Simulation summary

[DFT-HSE06] α-magnesium pyrovanadate in P21/c, No. 14: calculated band gap = 4.78 eV
[r2SCAN+U] NiFe3V2(PO4)6 in P1, No. 1: hole mass (at 20° from [10−1]) = 10 m_e, hole mass (at 12° from [1−11]) = 21 m_e, hole mass (at 19° from b) = 46 m_e
[DFT-r2SCAN] Ce2NpZrN4 in P2/m: nearest neighbours (Zr–N) = 2.30 Å, nearest neighbours (Np–N) = 2.40 Å, nearest neighbours (Ce–N) = 2.50 Å
[r2SCAN+rVV10] Ag2SiTe3 in P21/c, No. 14: calculated least direct gap with spin-orbit coupling = 0.92 eV
[DFT-r2SCAN] Y3Pt2Sn3 in P-62m: absorption of a small sphere in water (400 to 700 nm) = 17 μm²/μm³, absorption of a small sphere in water (700 to 1350 nm) = 4.9 μm²/μm³
[r2SCAN+rVV10] lithium tetraiodoaluminate in I-4, No. 82: electron density of states mass = 0.87 m_e, effective density of conduction states at 300 K = 2e+19 per cm³, distance to the next conduction band = 0.64 eV, hole mass = 2.8 m_e, hole density of states mass = 4.4 m_e, effective density of valence states at 300 K = 2.3e+20 per cm³
[DFT-r2SCAN] SrLa3Ni in Pm-3m, No. 221: interband ε2 (3 eV) = 8.6, interband ε2 (5 eV) = 3.0
[DFT-r2SCAN] Sr3Mg4Ge4 in Immm, No. 71: interband ε2 (0.5 eV) = 1.5, interband ε2 (0.75 eV) = 1.7, interband ε2 (1 eV) = 2.0, interband ε2 (1.25 eV) = 3.8, interband ε2 (1.5 eV) = 8.2, interband ε2 (2 eV) = 18